Calculated properties

With rVV10, we obtain for a two-dimensional (2D) nanosheet of Cl₂F₂La₂Se (R3̄m, #166) (2 layers) an electron affinity of 4.3 eV.

Calculations on AsHgP(112̄0) surface (P3m1, #156) (5.2 Å film) with r2SCAN yield an electron affinity of 3.7 eV.

With HSE06, we obtain for Hg₂S₃Zn(100) surface (Cmc2₁, #36) (12.1 Å film) an electron affinity of 4.4 eV.

With HSE06, we obtain for the (001) surface of CsNaZnS2 (C2/c) (8.2 Å film) an electron affinity of 1.9 eV.

With LDA, we obtain for BaCa₃Ge₂(110) surface (Pmc2₁, #26) (8.6 Å film) an electron affinity of 2.5 eV.

With HSE06, we obtain for AlCa₂NbO₆(010) surface (P2₁/c, #14) (5.4 Å film) an electron affinity of 1.3 eV.

With HSE06, we obtain for CuLuO₂(112̄0) surface (R3̄m, #166) (5.1 Å film) an electron affinity of 1.8 eV.

With HISS, we obtain for a slab cut parallel to the (112̄0) plane of F₆IrK (about 8 Å thick (on the ordered crystal's own axes), with Br for the outermost F) (remark: doubtful: the cells may be in different spin or electronic states, so their differences needn't come from the stated change) an electron affinity of 5.9 eV.

Calculations on Ba₃F₃N(010) surface (P2₁/m, #11) (10.0 Å film) with r²SCAN+D3(BJ)-ATM+SOC yield an electron affinity of 0.9 eV.

Calculations on Cu₂SSeTeZr(001) surface (C2/m, #12) (7.0 Å film) with r2SCAN yield an electron affinity of 3.9 eV.

With r²SCAN+SOC, we obtain for the (11-20) surface of Th2N2Se (P-3m1) (8.0 Å film) an electron affinity of 2.2 eV.

Calculations on a sheet of Bi2Te3 (R3m) (1 layer) with HISS yield an electron affinity of 4.4 eV. In the lab, Bi2Te3 (R-3m) shows an electron affinity of 5.2 eV.

With PBEsol, we obtain for As₂In₃Sb(110) surface (Cmc2₁, #36) (4.3 Å film) an electron affinity of 3.5 eV.

With PBEsol, we obtain for the (001) surface of BaSO4 (Pnma) (3.6 Å film) an electron affinity of 1.9 eV.

Calculations on the (001) surface of CsBH4 (F-43m) (14.4 Å film) with HLE17 yield an electron affinity of 1.0 eV.

With r2SCAN, we obtain for the (110) surface of MnGa2O4 (C2/m) (11.5 Å film) (remark: not the ground state) an electron affinity of 3.8 eV.

With HISS, we obtain for AuBr₆Cs₂Mn(100) surface (I4/mmm, #139) (3.9 Å film) an electron affinity of 5.3 eV.

With TASK, we obtain for Br₂Yb(010) surface (Pnnm, #58) (16.9 Å film) (remark: 4f levels left out) an electron affinity of 1.2 eV.

With r2SCAN, we obtain for Hg₂Se₅Zn₃(100) surface (Imm2, #44) (6.2 Å film) an electron affinity of 4.1 eV.

Calculations on BaMgSi(010) surface (Pnma, #62) (11.9 Å film) with r2SCAN yield an electron affinity of 2.7 eV.

Calculations on a two-dimensional (2D) nanosheet of I₄MoOTl (C2, #5) (1 layer) with HISS (remark: not the ground state) yield an electron affinity of 5.0 eV.

Calculations on a two-dimensional (2D) nanosheet of Mo₃S₂SeTe₃ (Cm, #8) (2 layers) with r²SCAN+rVV10 (remark: doubtful) yield an electron affinity of 4.7 eV.

Calculations on the (100) surface of Cd2Zn3S4Se (I-4m2) (3.9 Å film) with AM05 yield an electron affinity of 3.0 eV.

With SG4, we obtain for Bi₂Co₂ScTa(100) surface (Pmn2₁, #31) (8.6 Å film) an electron affinity of 3.9 eV.